First-principles data

compound	space group	functional	log moment slope with log volume	hydrostatic bulk modulus [GPa]
Sc4PdIn3	P4/mmm	r2SCAN meta-GGA	-0.10	79.1
YSc2As	Cmcm, #63	r2SCAN meta-GGA	1.21	71.9